Computed values

| Compound | Case | Functional | Remark | Binding energy (positive if bound) relative to 2 separate atoms of interstitial F 8.9 Å into the GaAs (Fermi level at the VBM of GaAs) [eV] |
|---|---|---|---|---|
| As vacancy carrying 2 added F near the interface of an Al2O3 layer on As-terminated GaAs(001) | 0.7 Å beneath the top (001) surface of GaAs, As-terminated, in contact with Al2O3, interface 1 | r2SCAN meta-GGA | one site in one model; the defect moves or rebonds away from this site; includes a wider rearrangement of the stack; not checked against measurements | 7.61 |